First-principles data

Q: What does HISS give for O at an interstitial site in amorphous InGaZnO4 formed by cooling at 270 K/ps (at a site where it rests at charge 0 as a peroxide ion, with O bonded to Ga at 2.05 Å, and O bonded to Zn at 1.98 Å, In at 2.28 Å, In at 2.29 Å) (remark: a learned potential made the glass; not checked against measurements, and a related check on crystals missed; one site in one model; includes a lasting rearrangement of the glass)?
A: The (0/-2) level's depth below the conduction band minimum is 1.70 eV and the (0/-2) level relative to the valence band maximum is 1.72 eV.